Simulation summary

the gas-phase reaction Hf(NMe2)3(OPh) → Hf(NMe2)3 + OPh by CCSD(T)//PBE0-D3(BJ) (remark: not checked against measurements) -> bond dissociation enthalpy at 298 K 453.8 kJ mol⁻¹
gas-phase reaction Si(NMe2)(OH)3 → Si(OH)3 + NMe2 by ωB97M(2)//PBE0-D3(BJ) (remark: not checked against measurements) -> bond dissociation enthalpy at 298 K 432.3 kJ mol⁻¹
the gas-phase reaction Co(nacnac)3 → Co(nacnac)2 + nacnac, nacnac: N,N'-dimethyl-2,4-pentanediiminato by ωB97M-V//PBE0-D3(BJ) (remark: not checked against measurements; the functionals disagree widely) -> bond dissociation enthalpy at 298 K 136.7 kJ mol⁻¹, Δ_rG (298 K, 1 bar) 44 kJ mol⁻¹, Δ_rG (500 K, 1 bar) -16 kJ mol⁻¹, Δ_rG (700 K, 1 bar) -74 kJ mol⁻¹
the gas-phase reaction ZnEt2 → ZnEt + Et by r2SCAN-D4//PBE0-D3(BJ) (remark: the same calculation in ωB97M-V missed its lab check) -> bond dissociation enthalpy at 298 K 250.3 kJ mol⁻¹
the gas-phase reaction AuMe3(OH2) → AuMe3 + H2O by ωB97M(2)//PBE0-D3(BJ) (remark: this method missed its lab check) -> bond dissociation enthalpy at 298 K 67.0 kJ mol⁻¹
gas-phase reaction ZnEt2(NHMe2) → ZnEt2 + HNMe2 by r2SCAN-D4//PBE0-D3(BJ) (remark: not checked against measurements) -> bond dissociation enthalpy at 298 K 44.5 kJ mol⁻¹
gas-phase reaction AlMe2(OtBu) → AlMe2 + OtBu by r2SCAN-D4//PBE0-D3(BJ) (remark: not checked against measurements) -> bond dissociation enthalpy at 298 K 466.0 kJ mol⁻¹
gas-phase reaction CoCl2(OMe2) → CoCl2 + Me2O by CCSD(T)//PBE0-D3(BJ) -> bond dissociation enthalpy at 298 K 88.2 kJ mol⁻¹
gas-phase reaction CrO2F2 → CrO2F + F by ωB97M-V//PBE0-D3(BJ) -> bond dissociation enthalpy at 298 K 395.7 kJ mol⁻¹, Δ_rG (298 K, 1 bar) 348 kJ mol⁻¹, Δ_rG (500 K, 1 bar) 316 kJ mol⁻¹, Δ_rG (700 K, 1 bar) 284 kJ mol⁻¹
gas-phase reaction Cu(acac)(SMe2) → Cu(acac) + Me2S, acac: acetylacetonato by CCSD(T)//PBE0-D3(BJ) -> bond dissociation enthalpy at 298 K 125.8 kJ mol⁻¹
gas-phase reaction Zr(OMe)4(thf) → Zr(OMe)4 + THF, thf: tetrahydrofuran by ωB97M-V//PBE0-D3(BJ) (remark: not checked against measurements) -> bond dissociation enthalpy at 298 K 52.9 kJ mol⁻¹, Δ_rG (298 K, 1 bar) 5 kJ mol⁻¹, Δ_rG (500 K, 1 bar) -29 kJ mol⁻¹, Δ_rG (700 K, 1 bar) -61 kJ mol⁻¹
gas-phase reaction Nb(NtBu)Br3 → Nb(NtBu)Br2 + Br by ωB97M(2)//PBE0-D3(BJ) (remark: not checked against measurements) -> bond dissociation enthalpy at 298 K 384.3 kJ mol⁻¹
gas-phase reaction Cu(NEt2) → Cu + NEt2 by ωB97M(2)//PBE0-D3(BJ) (remark: not checked against measurements) -> bond dissociation enthalpy at 298 K 209.1 kJ mol⁻¹
gas-phase reaction GaMe2(SiH3) → GaMe(SiH3) + Me by r2SCAN-D4//PBE0-D3(BJ) (remark: not checked against measurements) -> bond dissociation enthalpy at 298 K 283.5 kJ mol⁻¹
gas-phase reaction ZnMe(SMe) → ZnMe + SMe by r2SCAN-D4//PBE0-D3(BJ) (remark: not checked against measurements) -> bond dissociation enthalpy at 298 K 318.9 kJ mol⁻¹
the gas-phase reaction BCl2(OEt) → BCl(OEt) + Cl by ωB97M-V//PBE0-D3(BJ) (remark: not checked against measurements) -> bond dissociation enthalpy at 298 K 510.9 kJ mol⁻¹, Δ_rG (298 K, 1 bar) 467 kJ mol⁻¹, Δ_rG (500 K, 1 bar) 437 kJ mol⁻¹, Δ_rG (700 K, 1 bar) 408 kJ mol⁻¹
gas-phase reaction ZrCp2Br2 → ZrCp2Br + Br by PBE0-D3(BJ) (remark: not checked against measurements) -> bond dissociation enthalpy at 298 K 355.6 kJ mol⁻¹, reaction entropy change at 298 K, 1 bar 145 J/(mol K)
gas-phase reaction MoCl → Mo + Cl by PBE0-D3(BJ) -> bond dissociation enthalpy at 298 K 366.5 kJ mol⁻¹, reaction entropy change at 298 K, 1 bar 88 J/(mol K)
gas-phase reaction ZrCl(NMe2)3 → ZrCl(NMe2)2 + NMe2 by ωB97M-V//PBE0-D3(BJ) (remark: not checked against measurements) -> bond dissociation enthalpy at 298 K 376.1 kJ mol⁻¹, Δ_rG (298 K, 1 bar) 318 kJ mol⁻¹, Δ_rG (500 K, 1 bar) 277 kJ mol⁻¹, Δ_rG (700 K, 1 bar) 237 kJ mol⁻¹
gas-phase reaction In(NMe2)2(OiPr) → In(NMe2)2 + OiPr by ωB97M-V//PBE0-D3(BJ) (remark: not checked against measurements) -> bond dissociation enthalpy at 298 K 309.0 kJ mol⁻¹, Δ_rG (298 K, 1 bar) 255 kJ mol⁻¹, Δ_rG (500 K, 1 bar) 214 kJ mol⁻¹, Δ_rG (700 K, 1 bar) 173 kJ mol⁻¹
the gas-phase reaction GaMe(OH)2 → GaMe(OH) + OH by r2SCAN-D4//PBE0-D3(BJ) (remark: not checked against measurements) -> bond dissociation enthalpy at 298 K 422.3 kJ mol⁻¹
the gas-phase reaction GeCl4(OH2) → GeCl4 + H2O by ωB97M-V//PBE0-D3(BJ) (remark: not checked against measurements; a ligand is only loosely held) -> bond dissociation enthalpy at 298 K 6.8 kJ mol⁻¹, Δ_rG (298 K, 1 bar) -18 kJ mol⁻¹, Δ_rG (500 K, 1 bar) -38 kJ mol⁻¹, Δ_rG (700 K, 1 bar) -58 kJ mol⁻¹
the gas-phase reaction SnCl2(OiPr)2 → SnCl(OiPr)2 + Cl by r2SCAN-D4//PBE0-D3(BJ) -> bond dissociation enthalpy at 298 K 351.5 kJ mol⁻¹
gas-phase reaction GaMe2(OtBu) → GaMe(OtBu) + Me by CCSD(T)//PBE0-D3(BJ) (remark: not checked against measurements) -> bond dissociation enthalpy at 298 K 313.9 kJ mol⁻¹